Computed values

Compound	Symmetry	System	Theory	Remark	Result
ordered Na0.5Li0.5BC	P-6m2	periodic 2/2 multilayer	DFT (PBEsol)	doubtful	total (electronic + ionic) dielectric constant 13.5
AgPdRhZr	Pmmm	-	DFT (PBEsol)	-	formation enthalpy -0.59 eV per atom